Within DFT-PBEsol, PbCd4S3Te2 [I4/mmm] is found to have an enthalpy of formation of -0.4 eV/atom.
Within RS-DDH, HI<sub>2</sub>Nd [R3m, #160] (remark: not the ground state) is found to have a magnetic moment of 0.8 μ_B/atom.